crystal	symmetry	theory	result
Ba3Al2N4	Pnna	hybrid DFT (HSE06)	calculated band gap 2.60 eV
InSiHS	P-3m1	r2SCAN+rVV10	volume 21.3 Å³ per atom
Ca3GeSe4	R3m	r2SCAN+rVV10, averaged at 300 K	mean hole mass 0.23 mₑ
orthorhombic strontium zirconium trioxide	Pnma	hybrid DFT (HSE06)	calculated band gap 5.31 eV
NaTaB2O6	R-3	r2SCAN, on the structure from r2SCAN	electronic permittivity in r2SCAN 3.30
Cs2TlSbI6	R-3	r2SCAN+rVV10	density-of-states mass of the electrons 0.80 mₑ; electron mass in the lightest direction 0.35 mₑ; electron mass in the heaviest direction 0.43 mₑ; electrons' distance to the next band at their edge 0.00 eV; density-of-states mass of the holes 0.18 mₑ; hole mass in the lightest direction 0.17 mₑ
Pt2Cu2H	Fd-3m	DFT (r2SCAN)	density 14.04 g/cm³; energy above competing phases 243 meV/atom; cohesive energy 4.20 eV/atom; states at Fermi level 0.334 per eV per atom
Al4PbBaO8	Imm2	hybrid DFT (HSE06)	volume 14.1 Å³ per atom
In2ZrS4Cl2	C2/m	r2SCAN+rVV10	formation energy -1.25 eV per atom
Al2MgAs2Se2S2	P-3m1	optB86b-vdW	volume 23.3 Å³ per atom
InAlSe3	Cmc21	r2SCAN+rVV10	hole mass in the heaviest direction 2.68 mₑ; holes' distance to the next band at their edge 0.41 eV; electrons' least distance to the next band, among the states near their edge 0.99 eV; holes' least distance to the next band, among the states near their edge 0.03 eV; distance from the electrons' edge to the other spin's 0.00 eV; distance from the holes' edge to the other spin's 0.00 eV
HgCuSeCl	Pbam	DFT (r2SCAN)	calculated Kane energy of the transition across the least direct gap 0.00 eV